Q: What does HSE06+BSE give for the (001) surface of SiGe (P4122) (4.2 Å film, hydrogen-capped)?
A: The lowest direct exciton binding energy is 0.862 eV and the energy of the lowest optically active exciton is 2.495 eV.

Q: What does HSE06+BSE give for Mg2HfTi3O10 (Cm)?
A: The lowest direct exciton binding energy is 0.763 eV, the energy of the lowest optically active exciton is 4.035 eV and the refractive index n at 589 nm with electron-hole interaction is 2.218.

Q: What does HSE06+BSE give for scheelite-type LuVO4 (I41/a) (remark: doubtful)?
A: The lowest direct exciton binding energy is 0.709 eV, the energy of the lowest optically active exciton is 3.736 eV and the refractive index n at 589 nm with electron-hole interaction is 2.387.

Task: estimate the HSE06+BSE result for K7LiO4 (P-43m, no. 215).
Answer: lowest direct exciton binding energy 0.707 eV

Task: estimate the HSE06+BSE result for MoO3 (Cc).
Answer: lowest direct exciton binding energy 0.570 eV

Task: estimate the HSE06+BSE result for a (001)-oriented LiLuS2 surface (I41/amd, no. 141) (8.1 Å film) (remark: doubtful).
Answer: lowest direct exciton binding energy 0.631 eV and energy of the lowest optically active exciton 2.509 eV

Q: What does HSE06+BSE give for KHfO3 (C2/m)?
A: The lowest direct exciton binding energy is 2.276 eV, the energy of the lowest optically active exciton is 3.631 eV and the refractive index n at 589 nm with electron-hole interaction is 1.966.

Q: What does HSE06+BSE give for BaAlGaB2O7 (R3, no. 146)?
A: The lowest direct exciton binding energy is 1.372 eV, the energy of the lowest optically active exciton is 4.776 eV, the optical absorption threshold at 10 per micron is 4.657 eV, the optical reflectance for 589 nm light is 6.290 % and the RI at 589 nm is 1.669.

Task: estimate the HSE06+BSE result for a free-standing 2D crystal of LaPtI (P-3m1, no. 164) (1 layer) (remark: doubtful).
Answer: lowest direct exciton binding energy 0.402 eV and energy of the lowest optically active exciton 1.155 eV

Q: What does HSE06+BSE give for a free-standing 2D crystal of SbTeBr (P3m1, no. 156) (2 layers)?
A: The lowest direct exciton binding energy is 0.276 eV and the energy of the lowest optically active exciton is 1.033 eV.

Q: What does G0W0+BSE give for K3ScH5F (P1)?
A: The lowest direct exciton binding energy is 2.106 eV, the energy of the lowest optically active exciton is 4.583 eV and the refractive index n at 589 nm with electron-hole interaction is 1.672.

Task: estimate the HSE06+BSE result for a (100)-oriented CaTl2Br4 surface (C2/m, no. 12) (6.1 Å film).
Answer: lowest direct exciton binding energy 1.496 eV and energy of the lowest optically active exciton 2.920 eV